First-principles data

When LiScS₂ (P-6m2) is calculated with PBEsol, the calculated Eg is 0.95 eV.